Computed values

gaseous Pt(OH)(acac), name: (acetylacetonato)(hydroxo)platinum
functional: ωB97M-V without VV10//ωB97X-D3(BJ)
dipole moment: 4.99 D

gaseous Mn(OH)(hfac), name: (hexafluoroacetylacetonato)(hydroxo)manganese
functional: ωB97M-V without VV10//ωB97X-D3(BJ)
dipole moment: 1.31 D

gaseous GeH3OOH
functional: ωB97X-D3(BJ)
dipole moment: 1.66 D

gaseous CuBrC5F6N2, the monomer of Cu3(C5BrF6N2)3 (C5BrF6N2 has SMILES FC(F)(F)c1n[n-]c(C(F)(F)F)c1Br), corresponding to the crystal of space group P21/c with a primitive cell of 8 formula units, using an ordered model of the disorder
functional: rev-vdW-DF2
dipole moment: 6.68 D

gaseous SiH2ClNH2
functional: ωB97X-D3(BJ)
dipole moment: 2.00 D

gaseous Cu(CH3C(O)CHC(CH2)O)(P(CH3)3)
functional: ωB97X-D3(BJ)
dipole moment: 3.60 D

gaseous Pt(CH3)(OOH)(cod), cod: 1,5-cyclooctadiene
functional: ωB97X-D3(BJ)
dipole moment: 4.38 D

gaseous IrH(EtCp)(SiH3)(CO)
functional: ωB97X-D3(BJ)
dipole moment: 4.26 D

gaseous Lu(hmds)(C5Me5)2, from the crystal with space group P-3, 6 formula units per primitive cell, hypothetical packing copied from the La analogue
functional: rev-vdW-DF2
dipole moment: 2.17 D
mean Lu-N bond length: 2.209 Å
mean Lu-C bond length: 2.630 Å

gaseous Hf(N(CH3)2)2CpI
functional: ωB97X-D3(BJ)
dipole moment: 3.75 D

gaseous Cu(N(CH3)2)(dmap), dmap: 1-dimethylamino-2-propoxide
functional: ωB97X-D3(BJ)
dipole moment: 5.22 D

gaseous CH2CCHCHCHCCH
functional: PBE0-D3(BJ)
dipole moment: 0.93 D
HOMO energy: -6.49 eV
calculated HOMO-LUMO gap: 5.05 eV
zero-point energy: 260.7 kJ/mol
standard entropy at 298 K: 349 J/(mol K)

gaseous Hf(GeH2I)I3
functional: ωB97X-D3(BJ)
dipole moment: 2.48 D

gaseous SiBr3OH
functional: ωB97X-D3(BJ)
dipole moment: 1.52 D

two-atom system of uncharged Os and Ir in free space, most stable electronic state found, plus sign indicates excess positive charge on the Ir side
functional: scalar-relativistic r2SCAN
dipole moment (1.6 Å apart): 0.11 D
dipole moment (1.8 Å apart): -0.32 D
dipole moment (2 Å apart): -0.67 D

gaseous In(SiF3)F2
functional: ωB97X-D3(BJ)
dipole moment: 2.52 D

gaseous IrH(O)(CO)3
functional: ωB97X-D3(BJ)
remark: a species has a lower, rearranged form
dipole moment: 3.43 D

gaseous W(SiHCl2)Br4
functional: ωB97X-D3(BJ)
dipole moment: 1.27 D

gaseous KC3H9OSi, the monomer of K4(OSiMe3)4, from the crystal with space group F-43c, 2 formula units per primitive cell
functional: rev-vdW-DF2
dipole moment: 9.90 D
lowest harmonic wavenumber: 37 cm-1

gaseous Nb((CH3)3CNH)(N(CH3)2)3I
functional: ωB97X-D3(BJ)
dipole moment: 5.86 D

gaseous Rh(SiH3)2(hfac)(CO), hfac: hexafluoroacetylacetonate
functional: ωB97X-D3(BJ)
dipole moment: 0.89 D

gaseous Fe(dmbd)(CO)3, name: tricarbonyl(2,3-dimethylbutadiene)iron
functional: ωB97M-V without VV10//ωB97X-D3(BJ)
dipole moment: 2.42 D

gaseous Sb(tBu)Cl2, name: (tert-butyl)dichloroantimony
functional: ωB97M-V without VV10//ωB97X-D3(BJ)
dipole moment: 3.27 D

gaseous Fe(CO)4(PMe3), name: tetracarbonyl(trimethylphosphine)iron
functional: ωB97M-V without VV10//ωB97X-D3(BJ)
dipole moment: 4.95 D